Compound & System & Method & Remark & Result \\
\hline
interstitial H near the interface of Al2O3 on cation-terminated In0.5Ga0.5As(001) & 0.4 Å into the amorphous Al2O3 from interface 1, the upper cation-terminated (001) face of In0.5Ga0.5As against Al2O3, bonded to 1 O at charge +1, bonded to 1 In at charge -1 & DFT-HSE06 & one site in one model; one charge is only metastable; includes a wider rearrangement of the stack; the H stays a proton, with its electrons on the stack's own atoms; not converged with the cell's size; a charge may be bound only by the small cell; this method missed its lab check & transition level above valence band of In0.5Ga0.5As (0/-1) 0.81 eV; transition level below conduction band of In0.5Ga0.5As (0/-1) -0.29 eV; transition level above valence band of amorphous Al2O3 (0/-1) 3.15 eV; transition level below conduction band of amorphous Al2O3 (0/-1) 2.29 eV \\
an In vacancy near the interface of pseudomorphic In0.5Ga0.5As on InP(001) & 2.2 Å into the In0.5Ga0.5As from interface 1, at a site bonded to 4 As & DFT-HSE06 & one site in one model; one charge is only metastable; the defect moves or rebonds away from this site; not converged with the cell's size; a broken-symmetry spin state; this method missed its lab check & transition level above valence band of In0.5Ga0.5As (0/-1) 0.59 eV; transition level below conduction band of In0.5Ga0.5As (0/-1) -0.08 eV; transition level above valence band of InP (0/-1) 1.05 eV; transition level below conduction band of InP (0/-1) 0.27 eV \\